Calculated properties

HgZnTe2 (P3m1), -0.75% biaxial strain in the (0001) plane by r2SCAN → computed minimum vertical band gap 0.265 eV
SnZrS2 (tin zirconium sulfide) (No. 166) by MACE-MPA-0 (machine-learned potential) → atomic volume 23 Å^3/atom